Calculated properties

In<sub>2</sub>Ga<sub>5</sub>P<sub>7</sub> in R3m, rhombohedral by DFT (r2SCAN) => energy of formation -0.45 eV/atom
Ru, +3.38% shear strain between [1-100] and [0001] by SCAN => density of states within about 0.2 eV of the Fermi level 0.768 states/eV per atom, mean Fermi velocity 6.723 10⁵ m/s